DFT results

NaSi2N3 (space group Cmc2_1) by HSE06 => formation energy -1.10 eV per atom
Mg2ZrCr (space group P4/nmm) by r2SCAN => formation energy 0.04 eV per atom
Ti3Nb2Mn5 (space group R-3m), no spin by r2SCAN => formation energy 0.03 eV per atom
AgCuRhTiO4 (space group C2/m) by r2SCAN+U => formation energy -1.58 eV per atom